First-principles data

Compound & Space group & Case & Theory & Remark & Result \\
\hline
FeAu$_4$PdSb & P4/mmm, no. 123 & - & optPBE-vdW & not the ground state & DOS near E$_F$ (about ±0.4 eV) 0.766 states/eV per atom; max. atomic spin moment m$_s$ 3.101 μ_B \\
SrPd$_4$O$_8$ & R-3m, no. 166 & +1.5% biaxial strain parallel to (0001) & DFT-r2SCAN & doubtful: the average over energy may be far from the value at the Fermi level itself, and can even change the other way & DOS near E$_F$ (about ±0.4 eV) 0.761 states/eV per atom \\